Compound & Case & Method & Remark & Result \\
\hline
amorphous Ga-Zn oxide (Ga:Zn = 1:2) & O atom (bonded to 1 Ga and 3 Zn; 3.60 Å from the defect) at interstitial H (charge -1; as H on metal; nearest metals Zn at 1.6 Å, Zn at 1.6 Å, Ga at 3.0 Å, Zn at 3.5 Å and Zn at 3.6 Å) & LAK on r2SCAN geometries & such values missed their lab check; a learned potential made the glass; usually not the lowest form at this charge; includes a lasting rearrangement of the glass & C_Q(¹⁷O) -2.63 MHz \\
non-crystalline Ga2O3 & O atom (bonded to 3 Ga; 3.46 Å from the defect) (the higher in coupling of 2 such) at an O vacancy (charge +2; the missing O was bonded to 3 Ga; nearest metals Ga at 1.6 Å, Ga at 2.0 Å, Ga at 2.1 Å, Ga at 3.6 Å and Ga at 3.6 Å) & HSE06 on r2SCAN geometries & such values missed their lab check; a learned potential made the glass; includes a lasting rearrangement of the glass & C_Q(¹⁷O) 6.64 MHz \\
amorphous In-Ga-Zn oxide (In:Ga:Zn = 10:1:1) & O atom (bonded to 1 In, 1 Ga and 1 Zn; 2.76 Å from the defect) at interstitial H (charge +1; as a hydroxyl; nearest metals In at 2.7 Å, In at 2.7 Å, In at 2.7 Å, In at 3.2 Å and In at 3.2 Å) & HSE06 on r2SCAN geometries & such values missed their lab check; a learned potential made the glass; the structure isn't a minimum in HSE06 & C_Q(¹⁷O) -4.51 MHz \\
gallium zinc oxide (amorphous, 2 Ga per 1 Zn) & O atom (bonded to 2 Ga and 1 Zn; 3.80 Å from the defect) at an O vacancy (charge +2; the missing O was bonded to 2 Ga and 1 Zn; nearest metals Zn at 1.7 Å, Ga at 2.2 Å, Ga at 2.6 Å, Ga at 3.1 Å and Zn at 3.1 Å) & DFT-r2SCAN & such values missed their lab check; a learned potential made the glass; includes a lasting rearrangement of the glass & C_Q(¹⁷O) 4.81 MHz; ηQ 0.40 \\
a-In–Ga–Zn–O with cation ratio In:Ga:Zn = 3:2:1 & O atom (bonded to 2 In and 2 Ga; to 2 In and 1 Ga without the defect; 3.15 Å from the defect) at an O vacancy holding one H (charge -1; as H on metal; the missing O was bonded to 2 In, 1 Ga and 1 Zn; nearest metals Ga at 2.1 Å, In at 2.1 Å, Zn at 2.5 Å, In at 2.5 Å and In at 3.6 Å) & DFT-r2SCAN & such values missed their lab check; a learned potential made the glass; metals trap two of the electrons, and in HSE06 such forms are almost never as stable as charge +1; includes a lasting rearrangement of the glass & C_Q(¹⁷O) 3.18 MHz; ηQ 0.72 \\
indium gallium oxide (amorphous, 1 In per 2 Ga) & O atom (bonded to 1 In and 2 Ga; 3.17 Å from the defect) at an O vacancy (charge +2; the missing O was bonded to 1 In and 2 Ga; nearest metals Ga at 2.1 Å, In at 2.1 Å, Ga at 2.2 Å, Ga at 2.6 Å and Ga at 3.4 Å) & DFT-r2SCAN & such values missed their lab check; a learned potential made the glass & C_Q(¹⁷O) 4.45 MHz; ηQ 0.51 \\
amorphous In-Ga-Zn oxide (In:Ga:Zn = 1:4:1) & O atom (bonded to 1 In, 2 Ga and 1 Zn; 2.60 Å from the defect) at an O vacancy (charge 0; the missing O was bonded to 3 Ga and 1 Zn; nearest metals Ga at 1.4 Å, Ga at 1.8 Å, Ga at 2.4 Å, Zn at 2.5 Å and Ga at 3.7 Å) & LAK on r2SCAN geometries & such values missed their lab check; a learned potential made the glass & C_Q(¹⁷O) 2.40 MHz \\
indium gallium oxide (amorphous, 2 In per 1 Ga) & O atom (bonded to 4 In; 3.32 Å from the defect) at an O vacancy (charge 0; the missing O was bonded to 1 In and 2 Ga; nearest metals Ga at 1.7 Å, Ga at 2.0 Å, In at 2.4 Å, In at 2.9 Å and Ga at 3.7 Å) & DFT-r2SCAN & such values missed their lab check; a learned potential made the glass; it may ionize in a larger cell; the sign means little, as η is near 1 & C_Q(¹⁷O) -2.25 MHz; ηQ 0.94 \\
indium zinc oxide (amorphous, 2 In per 1 Zn) & O atom (bonded to 2 In and 1 Zn; 3.75 Å from the defect) at interstitial H (charge -1; as a hydroxyl; nearest metals Zn at 2.4 Å, Zn at 2.7 Å, Zn at 2.7 Å, In at 2.8 Å and In at 2.9 Å) & DFT-r2SCAN & such values missed their lab check; a learned potential made the glass; it may ionize in a larger cell; metals trap two of the electrons, and in HSE06 such forms are almost never as stable as charge +1; includes a lasting rearrangement of the glass & C_Q(¹⁷O) 5.12 MHz; ηQ 0.58 \\
amorphous In-Ga oxide (In:Ga = 1:5) & O atom (bonded to 1 In and 2 Ga at 1.85 to 2.18 Å), defect-free, quenched sample 6 & DFT-r2SCAN & such values missed their lab check; a learned potential made the glass & C_Q(¹⁷O) 5.37 MHz; ηQ 0.84 \\
amorphous In-Zn oxide (In:Zn = 1:3) & O atom (bonded to 2 In and 2 Zn; to 2 In and 1 Zn without the defect; 3.65 Å from the defect) at interstitial H (charge +1; as a hydroxyl; nearest metals Zn at 2.3 Å, Zn at 2.5 Å, In at 2.8 Å, In at 2.8 Å and In at 3.0 Å) & DFT-r2SCAN & such values missed their lab check; a learned potential made the glass; includes a lasting rearrangement of the glass & C_Q(¹⁷O) 3.49 MHz; ηQ 0.39 \\
indium gallium oxide (amorphous, 1 In per 1 Ga) & O atom (bonded to 2 In and 1 Ga; 2.74 Å from the defect) at interstitial H (charge +1; as a hydroxyl; nearest metals Ga at 2.4 Å, Ga at 2.4 Å, In at 2.8 Å, In at 2.9 Å and Ga at 3.0 Å) & HSE06 on r2SCAN geometries & such values missed their lab check; a learned potential made the glass; includes a lasting rearrangement of the glass & C_Q(¹⁷O) 6.61 MHz \\